| compound | system | method | remark | transition-state Co–N bond length for the bond being broken [Å] | transition-state net Bader charge of the adsorbate [e] | zero-point energy contribution to the forward activation barrier [eV] |
|---|---|---|---|---|---|---|
| Co(CO)3(NO)* → Co(CO)3* + NO* over CoSi(100) terminated by Co and Si, CH3 precoverage 5.1 nm⁻² | slab cell with a surface area of 1.17 nm² | rev-vdW-DF2 | the barrier may be too high, as the path starts above the reactants' lowest state; the saddle has no imaginary mode on a rigid slab; the surface itself rearranges; the layer rearranges into a higher form than its reference, and a lower one may exist; further bonds break past the saddle | 2.03 | -1.92 | -0.03 |